When Zr₃NbC₂N₂ (space group Cmmm) is calculated with PBEsol, the E_f is -1.4 eV/atom.
We ran r²SCAN+SOC on Sr₄SbAs (space group Cmcm) and found that its E_f is -1.0 eV/atom.
We ran HSE06 on InVTa (space group Imma) and found that its E_f is 0.2 eV/atom.
When Cd₂Li₂PSb (space group R3m) is calculated with LDA, the E_f is -0.4 eV/atom.
When AlAuTi (space group F4̄3m) is calculated with PBEsol, the E_f is -0.5 eV/atom.
When AuYS₂ (space group P2/m) is calculated with r²SCAN+D3(BJ), the E_f is -1.5 eV/atom.
We ran PBEsol on SnAg₇ (space group Fm3̄m) and found that its E_f is 0.0 eV/atom.
We ran LDA on Pb₅S₄Te (space group P3m1) (remark: doubtful: it includes the strain energy of another functional's geometry) and found that its E_f is -0.3 eV/atom.
When Ni₃Ba₂S₅ (space group Cmmm) is calculated with MACE-MPA-0 (machine-learned potential), the E_f is -0.9 eV/atom.
We ran PET-OMat-S (machine-learned potential) on AlGa₂N₃ (space group C222₁) and found that its E_f is -0.8 eV/atom.
We ran LDA on PbIrZrLi (space group F4̄3m) and found that its E_f is -0.6 eV/atom.
We ran PBEsol on HfMnH₆ (space group R3̄m) and found that its E_f is -0.1 eV/atom.
When Ir₂Ti (space group Cmmm) is calculated with rVV10 (remark: doubtful: it includes the strain energy of another functional's geometry), the E_f is -0.7 eV/atom.
When Fe₂BaSbAs (space group I4mm) is calculated with r²SCAN (remark: doubtful: the cells may be in different spin or electronic states, so their differences needn't come from the stated change), the E_f is -0.2 eV/atom.
When RuRh2Pt (space group I-4m2) is calculated with WC, the E_f is 0.0 eV/atom.
We ran rVV10 on tetragonal HgCu₂I₄ and found that its E_f is -0.5 eV/atom.
When Ti3C2 (space group P-3m1) is calculated with vdW-DF3-opt2, the E_f is -0.8 eV/atom.
When ZnMnV (space group I4mm) is calculated with PBEsol, the E_f is -0.1 eV/atom.
We ran r²SCAN on PbMn₃ (space group P6₃/mmc) and found that its E_f is 0.1 eV/atom.
We ran r²SCAN+SOC on Nb₂HfSi₂C₅ (space group R3m) and found that its E_f is -0.1 eV/atom.
We ran HSE06 on Zn4TaNbN6 (space group C2) and found that its E_f is -0.5 eV/atom.
When WVN2 (space group P-6) is calculated with LDA (remark: doubtful: it includes the strain energy of another functional's geometry), the E_f is -1.4 eV/atom.
We ran r²SCAN on Ti₄N₂PAs (space group P6̄m2) and found that its E_f is -1.5 eV/atom.
When Ir3Al5 (space group P2/m) is calculated with r²SCAN, the E_f is -0.6 eV/atom.
When Zr₅TiC₃ (space group R3) is calculated with SevenNet-0 (machine-learned potential), the E_f is -0.6 eV/atom.
We ran PBEsol on BiCuBa (space group P6̄m2) and found that its E_f is -0.6 eV/atom.
When Ge₃Si (space group R3m) is calculated with PET-OMAD-S (machine-learned potential), the E_f is 0.0 eV/atom.
We ran GAM on PdCaGe (space group P6₃/mmc) (remark: doubtful: it relaxed to a cell whose proportions differ from the given one's by over 8%) and found that its E_f is -0.4 eV/atom.
When KClF2 (space group R-3m) is calculated with MS1, the E_f is -1.7 eV/atom.
When Ga2AlNSb2 (space group I-4m2) is calculated with LDA, the E_f is 0.4 eV/atom.
When ZnLaSi (space group P6₃/mmc) is calculated with HSE06, the E_f is -0.7 eV/atom.
When ZnCd₃Ca (space group I4mm) is calculated with LAK (remark: doubtful: it includes the strain energy of another functional's geometry), the E_f is -0.1 eV/atom.